Simulation summary

compound	space group	theory	volume [Å³ per atom]
ordered GaSb0.5As0.5	#8	HSE06	26.1